Simulation summary

Compound, Space group, System, Method, Remark, Result, experiment
ZrO₂, P4₂/nmc, -1.6% uniaxial deformation along [100], HSE06@PBE, -, theoretical band gap E_g 6.07 eV, "unstrained ZrO2 (tetragonal, P42/nmc): band gap = 5.8 eV"
Zn2SSe, P3m1, "+4.5% biaxial strain in the (0001) plane, other dimensions held", DFT (PBEsol), -, average distance from each atom to its closest neighbor 2.413 angstrom; min. S–1NN distance 2.356 angstrom; distance from S to its farthest first-shell neighbor 2.447 angstrom, -
wurtzite CdSe, P6₃mc, -, AM05, -, bulk modulus B 49 GPa, bulk modulus = 53 GPa
CaHBr, -, 2D sheet, DFT (PBE), -, harmonic average of the effective mass of holes over crystal directions 2.608 m_e, -
CsRbLi4Br6, C2/m, -, PET-OMAD-S (machine-learned potential), -, average volume per atom 27.5 A^3/atom, -
Pb₂FeMoO₆, C2/m, -, DFT (r2SCAN), -, "theoretical k-mesh bandgap (can be wider than the actual bandgap, values under 0.1 eV given as 0) 0.00 eV", -
Li₆Se₂ClI, P4/mmm, -, PBE+D3(BJ), without LO-TO splitting, ω_max(Γ) 587 cm-1, -
Ta₃W₄Ag, Pm, +0.5% uniaxial deformation along [010], DFT (PBEsol), -, D(E) averaged from about 0.2 eV below to about 0.2 eV above E_F 0.710 states/eV per atom, -
InGa₂AlAs₄, P4̄m2, "-3.6% strain along [100], no Poisson relaxation", DFT (PBEsol), without LO-TO splitting, ω_max(Γ) 381 cm-1, -
Zr₄SeTe₇, P3m1, in the Mo₄SeTe₇ lattice, rVV10, -, D(E) averaged from about 0.4 eV below to about 0.4 eV above E_F 0.893 states/eV per atom; C11 -32.96 GPa; C12 106.6 GPa; C13 55.71 GPa; C33 101.1 GPa; C44 11.28 GPa, -
GeSiO₄, I4̄, -, DFT (PBE), doubtful, harmonic average of the effective mass of holes over crystal directions 5.740 m_e, -
WTiSi2, Pmc21, -, MACE-MPA-0 (machine-learned potential), doubtful: it relaxed to a cell whose proportions differ from the given one's by over 8%, formation energy per atom -0.41 eV atom⁻¹, -